Simulation summary

1. NbZrO₄ in P4/mmm: PBEsol N(E) within ~0.2 eV of EF 0.717 states/eV per atom
2. Li₃As in P6₃/mmc: PBEsol density 2.533 g/cc, avg. NN distance rNN 2.527 angstrom, length of lattice vector a 4.330 angstrom, unit-cell edge length c 7.731 angstrom, ⟨dNN⟩ (As site, 11-fold coordination) 2.684 angstrom; vs expt.: density = 2.45 g/cm³ (Na3As type, X-ray density), a = 4.387, c = 7.81 Å (Na3As type)